First-principles data

NbS2 (niobium disulphide), sheet, bilayer, one layer rotated by 180°, S at the hollow site
functional: DFT (r2SCAN)
DOS within ~0.2 eV of EF: 0.821 states/eV per atom